At the r²SCAN+rVV10 level, a surface F atom (bonded to Hf; 0.4 Å below the adsorbate-free surface's top heavy atom) beside intact adsorbed AlMe2Cl on fluorinated m-HfO2(-111) slab with 18.3 F atoms per nm² of surface (coverage = 0.76/nm2) (remark: the surface is metastable, as it has a lower form; a bond of the surface opens) shows a F-Hf bond distance of 1.91 Å. According to HSE06 on r²SCAN geometries, an O atom (neighbours Ga at 1.83 Å (which has 5 O), Ga at 1.83 Å (4 O), Ga at 1.93 Å (4 O); 2.93 Å from the defect) at an O vacancy holding one H (charge 0; as H on metal; the missing O was bonded to 3 Ga; nearest metals Ga at 1.6 Å, Ga at 1.8 Å, Ga at 2.3 Å, Ga at 3.3 Å and Ga at 3.7 Å) in amorphous form of Ga2O3 (remark: not checked against measurements; a learned potential made the glass; this form is never the stable one in HSE06) has an isotropic component of the ¹⁷O hyperfine tensor of -102 MHz, a ¹⁷O hyperfine principal value (smallest in magnitude) of -93.0 MHz, a principal ¹⁷O HFCC (middle in magnitude) of -94.0 MHz and an oxygen-17 principal hyperfine parameter A of largest magnitude of -118 MHz. According to r²SCAN on HSE06 geometries, a Ge dopant on an Al site neighboring interstitial N in wurtzite AlN (P6_3mc) (charge +1, spin 1/2, about Cs symmetry, nucleus: Al with 4 N at 1.86 to 1.88 Å, 1.88 Å from the atom with the most spin) (remark: the isotropic part lacks core polarization) has an isotropic hyperfine parameter a for ²⁷Al of -18.0 MHz and a ²⁷Al dipolar hyperfine coupling b (A∥ = a_iso + 2b) of -0.36 MHz. According to LAK on r²SCAN geometries, an O atom (bonded to 3 In and 1 Zn; 2.73 Å from the defect) at an O vacancy holding two H (charge +2; as one H on metal and a hydroxyl; the missing O was bonded to 4 In; nearest metals In at 1.9 Å, In at 2.4 Å, In at 2.5 Å, In at 2.9 Å and Zn at 3.5 Å) in amorphous In-Zn oxide (In:Zn = 2:1) (remark: such values missed their lab check; a learned potential made the glass) has a ¹⁷O quadrupole coupling constant (C_Q) of -1.88 MHz. At the HSE06 level, F on N's site next to In on Ga's site in wurtzite GaN (P63mc) (charge +1, spin 1/2, about Cs symmetry, nucleus: N with 3 Ga at 1.92 Å and 1 In at 2.12 Å, 2.12 Å from the atom with the most spin) (remark: this charge is never the stable one) shows an atomic p spin population ρp (PAW sphere) of 0.053 electrons. According to PBEsol ΔSCF on r²SCAN+rVV10 geometries, a Cl atom (bonded to 2 F, and to O of the surface) of intact adsorbed ClF3 on (0001)-oriented wurtzite-phase ZnO, surface-hydroxylated to 5.6 bridging OH groups/nm² (coverage = 0.92/nm2) (remark: not checked against measurements; the slab has an unscreened polarization field; partly dissociated, with a bond stretched by over 18%; at best metastable, as a reacted form is lower; a bond of the surface opens; less sure, as electrons probably drifted into a level that the hole pulls down) has a Cl 2p3/2 core-level shift with respect to Cl bound to 3 F atoms in gaseous ClF3 of -6.24 eV. According to PBEsol on r²SCAN geometries, an extra Ag atom in amorphous SiO2 of ordinary density, built by bond switching (charge +1, mean over cells) (remark: not checked against measurements; the glass is a bond-switching model) has a barrier to diffuse 10 Å from its lowest-energy site of 0.57 eV. According to r²SCAN+rVV10, an unsupported 8-cation-layer Hf0.5Zr0.5O2 (011) slab cleaved from the monoclinic P21/c phase (Hf/Zr on alternate atomic planes, both surfaces substituted, each with 1 × (3 O → 2 N) per 38 Å² cell) (remark: not checked against measurements) has an average bond length in cation layer 1 from the surface with the higher vacuum level of 2.058 Å, an average bond length in cation layer 2 from the surface with the higher vacuum level of 2.141 Å, an average bond length in cation layer 3 from the surface with the higher vacuum level of 2.148 Å, an average bond length in cation layer 4 from the surface with the higher vacuum level of 2.131 Å, an average bond length in cation layer 5 from the surface with the higher vacuum level of 2.131 Å and an average bond length in cation layer 6 from the surface with the higher vacuum level of 2.146 Å.